Crystal & Symmetry & measured & Method & Result \\
\hline
Al2 Se1 Te2 & Cc, monoclinic & - & r²SCAN & incompressibility 26 GPa \\
zinc-blende CdTe & F-43m & formation enthalpy -93 kJ/mol, or -0.48 eV/atom & r2SCAN+rVV10 & formation enthalpy -0.52 eV per atom \\
Co4 La1 Th1 & F-43m, cubic & - & GGA-PBEsol & shear modulus 38 GPa; elastic modulus (E) 104 GPa \\
Al2 Mo1 O6 & P42/mnm, tetragonal & - & r2SCAN+rVV10 & incompressibility 239 GPa \\